Calculated properties

LiGaI3 (P21/m, no. 11) by r2SCAN+rVV10 => bulk modulus B 15 GPa